Simulation summary

When the reaction O-H* + PCl3 → O-PCl2* + HCl on dehydrated surface of amorphous SiO2 bearing strained, exposed Si centers and 1.4 free OH groups per square nanometer (1.45 nm² supercell, gas pressure 10 Pa) is calculated with transition-state theory on rev-vdW-DF2//r2SCAN+rVV10 (remark: this method missed its lab check on sticking probabilities; one patch of a glass that a learned potential made; the slab has a lower form; with estimated vibrations), the log10 of the forward rate constant from the adsorbed state (s⁻¹) at 250 °C is -0.6. When the reaction N-H* + Hf(MeCp)2Me(OMe) → N-Hf(MeCp)2Me* + MeOH (Hf(MeCp)2Me(OMe) = methoxo(methyl)bis(methylcyclopentadienyl)hafnium) at a full inhibitor layer of acetylacetone (enol) (bound by Hacac + NH2* → C5H7O2* + NH3; 3.4 per nm²) on NH2/NH-terminated amorphous Si3N4 (4.3 NH2/nm², 4.3 NH/nm²) (1.16 nm² supercell, gas pressure 10 Pa) is calculated with transition-state theory on rev-vdW-DF2//r2SCAN+rVV10 (remark: not checked against measurements; from a constrained structure, not a true saddle; its edge-sharing tetrahedra may be unusually reactive; one patch of a glass that a learned potential made; the slab has a lower form; with estimated vibrations), the log10 of the forward rate constant from the adsorbed state (s⁻¹) at 250 °C is -72.8.